DFT results

compound  space group  system  theory  remark  result
ordered Ba0.25Sr0.75O  P6_3/mmc  -  PET-OMAD-S (machine-learned potential)  -  volume 18 Å3/atom
Ag2Lu  I4/mmm  -  PBEsol  -  formation energy -0.3 eV/atom
LiNaTe  Pnma  -  r2SCAN  without LO-TO splitting  ω_max(Γ) 328 cm-1
LaLiTe2  R-3m  -  HSE06  -  CBM effective mass 0.39 m₀
Cd2Ir3Zr2  R-3m  -2.4% uniaxial deformation along [1-100]  r2SCAN  without LO-TO splitting  ω_max(Γ) 210 cm-1
CaAg2S2  P-3m1  -  PBEsol  -  Debye temperature from elastic constants 292.6 K
BaIrBr6  R-3m  -  LDA  -  D(E) averaged from about 0.2 eV below to about 0.2 eV above E_F 0.717 states/eV per atom; Voigt–Reuss–Hill shear modulus 19.02 GPa; modulus of elasticity (Hill average) 50.38 GPa; elastic constant C11 62.10 GPa; elastic constant C12 33.96 GPa; elastic constant C13 38.43 GPa
In4PAs2Sb  I-4  -  PBEsol  -  elastic constant C44 33.80 GPa; ν_VRH 0.296; H_V (empirical estimate) 3.865 GPa; polycrystalline longitudinal elastic wave velocity v_l 4.021 km s⁻¹; transverse acoustic velocity v_T in polycrystalline form 2.166 km s⁻¹; Debye temperature from elastic constants 234.4 K
Sc2InGaN4  P3m1  -0.8% uniaxial strain along [0001]  HSE06  -  calculated band gap E_g 2.5 eV
ordered Mg0.75Cd0.25S  P-43m  -  vdW-DF3-opt2  -  formation energy -1.4 eV/atom
C2F6S  P2_1/m  -  DD-r²SCANH  -  calculated band gap E_g 9.8 eV
PbGe4SeTe4  I4/mmm  -  HSE06  -  formation energy -0.1 eV/atom
BaSrPtZn  R3m  -  HSE12+SOC  -  calculated band gap E_g 0.0 eV
Bi6Ca4O13  Amm2  -  PBEsol  -  transverse acoustic velocity v_T in polycrystalline form 1.957 km s⁻¹; Debye temperature from elastic constants 258.6 K
ordered AlP0.4As0.2Sb0.4  I-4m2  -  PBEsol  -  bulk modulus K 69 GPa
PtCo3N  Pm-3m  +2% (001) biaxial strain  vdW-DF-cx  -  D(E) averaged from about 0.2 eV below to about 0.2 eV above E_F 1.125 states/eV per atom; spin polarization ratio near the Fermi energy -68.01 %; maximum spin magnetic moment on a single atom 1.551 μB
Na2Te5  C2/m  -  HSE06  -  calculated minimum vertical band gap 0.661 eV
ordered In0.25Ga0.25Al0.5P  P-42m  +2.4% uniaxial deformation along [001], cell otherwise fixed  PET-OMAD-S (machine-learned potential)  -  lowest zone-center optical phonon frequency (negative if imaginary) 70.40 cm-1
Al2PtIr  P4/mmm  -  MACE-MPA-0 (machine-learned potential)  without LO-TO splitting  ω_max(Γ) 294 cm-1
ScInAl2N4  R-3m  -2.4% biaxial strain in the (0001) plane  r2SCAN  -  out-of-plane strain ε_⊥ for the (0001) orientation 0.848 %
ordered Cd0.8Hg0.2S0.8Te0.2  Imm2  -  r2SCAN  -  volume 27 Å3/atom
BaB2SiS6  P1  -  WC  doubtful: it includes the strain energy of another functional's geometry  formation energy -0.9 eV/atom
ordered LaW2PbSi0.5Ge0.5C  I4mm  -  HISS  -  calculated band gap E_g 0.0 eV
Cd3PbS4  Cm  +2% (100) biaxial strain  GLLB-SC  -  calculated band gap E_g 2.0 eV
GaNaSSe  I2_12_12_1  -  PBEsol  -  volume 24 Å3/atom
c-Zr3N4  -  +2% (001) biaxial strain  r2SCAN  without LO-TO splitting  ω_max(Γ) 673 cm-1
L12-ordered CuAu3  -  +1.2% [110]/[001] shear strain  r2SCAN  without LO-TO splitting  ω_max(Γ) 158 cm-1
AlGa3C2O2  Fmm2  -  HISS  -  bulk modulus K 168 GPa
CuNi2Ta  Pmmm  with the lattice vectors of TaPt2Cu  OFR2  -  D(E) averaged from about 0.2 eV below to about 0.2 eV above E_F 0.844 states/eV per atom; mean Fermi speed 3.269 10⁵ m/s
Ta2AuMg  P4/mmm  on the lattice of Ta2AuAl  HSEsol  -  calculated band gap E_g 0.0 eV
Ga2MgTeSe3  P1  -  MS1  -  directionally averaged hole effective mass (harmonic mean) 0.440 m₀; excess enthalpy over a mechanical mixture of I-4 MgGa2Te4 and I-4 MgGa2Se4 9.434 meV per atom
SnSrP  P2_1/m  -  vdW-DF2  doubtful  D(E) averaged from about 0.4 eV below to about 0.4 eV above E_F 0.403 states/eV per atom